Within r2SCAN meta-GGA, Co at the coincidence interface of Ir(111) with Ti-terminated TiN(111) (one solute atom per 1.02 nm², matched at 16:13 surface cells, rotated by 13.9°, TiN strained by 0.8% and 0.8%) (remark: not checked against measurements; an idealized interface, with no sites tried inside the TiN; the conductor would break within itself first) is found to have a free-surface segregation energy of a substitutional solute in bulk iridium, segregated to the TiN fracture surface (negative if bound) of 0.62 eV.

Within harmonic transition-state theory on optB88-vdW//rev-vdW-DF2, CH2C(O)O* + O* → CHC(O)O* + OH* on Mo(110) (remark: the same calculation in rev-vdW-DF2 missed its lab check on barriers) is found to have a log10 of the forward reaction rate per site in s⁻¹ at unit coverages and 200 °C of -4.1, a log10 of the forward reaction rate per site in s⁻¹ at unit coverages and 300 °C of -1.1, a log10 of the forward reaction rate per site in s⁻¹ at unit coverages and 400 °C of 1.0 and a log₁₀(k_−1/s⁻¹), reverse step, per site with θ = 1 for each reacting adsorbate, T = 300 °C of 8.4.

A surface N atom (bonded to 3 Si, and to Hf of the adsorbate; 1.2 Å below the adsorbate-free surface's top heavy atom) beside the adsorbed product of the step N-H* + N-Hf(NEtMe)3* → (N)2Hf(NEtMe)2* + HNEtMe (earlier: Hf(NEtMe)4 binds at N-H and loses NEtMe as HNEtMe) on β-Si3N4(0001) with 6.0 NH2 and 6.0 NH per nm² (coverage 0.67 per nm²) was studied in HSE06 ΔSCF on r2SCAN+rVV10 geometries (remark: its lab check passed, but had no case like this; the product may have lower forms), where its binding energy E_b of the nitrogen 1s level with respect to the vacuum level of the surface without adsorbates (calibrated to one measured line) equals 400.77 eV and its N 1s BE shift from the substrate signal equals 0.34 eV.

Within scalar-relativistic r2SCAN, the Cl–Mo pair (neutral atoms, isolated) (lowest electronic state identified) is found to have an E(next) − E(lowest) for the electron configurations found at R = 1.3 Å of 0.14 eV, an E(next) − E(lowest) for the electron configurations found at R = 1.4 Å of 0.08 eV, an E(next) − E(lowest) for the electron configurations found at R = 1.5 Å of 0.25 eV and an E(next) − E(lowest) for the electron configurations found at R = 1.6 Å of 0.49 eV.

a vacancy of Se beside a vacancy of Se across the layer in free-standing monolayer SnSe (puckered) was studied in rev-vdW-DF2 (remark: the same atoms are lower as another defect; an unsure charge correction; such values missed their lab check), where its (−/2−) CTL above the VBM equals 0.94 eV, its (−/2−) CTL below the CBM equals 0.07 eV and its (-1/-2) transition level referenced to vacuum equals -3.59 eV.

ruthenium at the Σ5 (310)[001] symmetric tilt grain boundary in fcc rhodium (1 solute atom per 0.91 nm²) was studied in r2SCAN meta-GGA (remark: only its sign was checked against measurements), where its change in ideal work of separation per segregant atom, Rice-Wang thermodynamic model, segregant at its most favourable site on either fracture surface (negative if embrittling) equals 0.00 eV and its work of separation with solute minus that without, per area (solute at the most stable site of either fracture surface) equals 0.00 J m-2.

the gas-phase reaction RhCp(CO)2 → RhCp(CO) + CO was studied in CCSD(T)//PBE0-D3(BJ) (remark: not checked against measurements; a ground state's spin is unsure), where its bond dissociation enthalpy, ΔH_298 equals 226.8 kJ mol⁻¹.

Within RPBE//rev-vdW-DF2, an adlayer of atomic F on Si-terminated TaSi2(10-12) (1.53 nm² cell) (remark: not checked against measurements) is found to have an E_f per adsorbate at 0.7 nm⁻² (average, referenced to F2(g)) of -3.72 eV, an E_f per adsorbate at 2.0 nm⁻² (average, referenced to F2(g)) of -3.64 eV and an E_f per adsorbate at 5.9 nm⁻² (average, referenced to F2(g)) of -3.66 eV.

Within B2GP-PLYP-D3(BJ)//ωB97X-D3(BJ), gaseous ZrCpBr⁻ (quartet, anion of: bromo(cyclopentadienyl)zirconium) (remark: the doublet is spin-contaminated, so the true gap may differ much; a ground state's spin is unsure) is found to have an electronic energy difference E(doublet) − E(quartet) of 0.08 eV.

the reaction cyclo[CH(SiCl2)CHCHCHCH]* → (Cp)* + SiCl2* on Sc/Si-terminated ScSi(010) (axes c < a < b) was studied in rev-vdW-DF2 (remark: this method missed its lab check; the program warned about an electronic state; the saddle is mainly another motion than the bond's breaking; further bonds break past the saddle), where its transition-state energy relative to the adsorbed reactant equals 0.37 eV.

W on Hf's site in monoclinic HfO2 [P21/c] (charge -2, spin 1, about C1 symmetry, nucleus: Hf with 7 O at 2.01 to 2.27 Å, 3.19 Å from the atom with the most spin) was studied in HSE06 hybrid DFT (remark: hardly checked against measurements for such a metal; this charge is never the stable one; the isotropic part lacks core polarization), where its ¹⁷⁷Hf principal hyperfine coupling constant (smallest in magnitude) equals 10.1 MHz, its intermediate-magnitude principal value of the ¹⁷⁷Hf hyperfine tensor equals 10.5 MHz and its ¹⁷⁷Hf A-tensor eigenvalue of largest magnitude equals 11.2 MHz.

An In atom (neighbours O at 2.04, 2.11, 2.15, 2.17, 2.24 and 2.25 Å; nearest metal Zn at 2.91 Å; 3.69 Å from the defect) at interstitial H (charge 0; as H on metal; nearest metals Zn at 1.7 Å, In at 1.9 Å, In at 3.4 Å, In at 3.5 Å and Zn at 3.6 Å) in amorphous In-Ga-Zn-O (In:Ga:Zn = 3:1:1) was studied in r2SCAN meta-GGA (remark: a learned potential made the glass; the structure isn't a minimum in HSE06; this form is never the stable one in HSE06), where its site-projected s spin magnetisation (PAW sphere) equals -0.002 electrons, its atomic p spin population (PAW sphere) equals -0.003 electrons and its d-orbital spin population in the atom's PAW sphere equals 0.001 electrons.